{"compound": "tetragonal Y2TiNiSi2", "space_group": "P-4m2, No. 115", "method": "revTPSS", "density of states within about 0.2 eV of the Fermi level [states/eV per atom]": 0.939, "spin polarisation near the Fermi level [%]": -19.16, "largest spin moment on one atom [μB]": 0.214}
{"compound": "cubic ZrNiCuIn", "space_group": "F-43m, No. 216", "method": "DFT (r2SCAN)", "density of states within about 0.2 eV of the Fermi level [states/eV per atom]": 0.404, "mean Fermi velocity [10⁵ m/s]": 4.149}
{"compound": "monoclinic Y2Al3Si2", "space_group": "C2/m, No. 12", "system": "-3.6% (100) biaxial strain, out-of-plane dimension fixed", "method": "HISS", "density of states within about 0.2 eV of the Fermi level [states/eV per atom]": 0.237}
{"compound": "Mo4GaGeC2", "space_group": "P-6m2", "system": "-4.5% uniaxial strain along [0001], other dimensions held", "method": "DFT (r2SCAN)", "density of states within about 0.2 eV of the Fermi level [states/eV per atom]": 0.482, "energy relative to the unstrained cell [meV/atom]": 29.34, "uniaxial stress, positive in tension [GPa]": -15.88}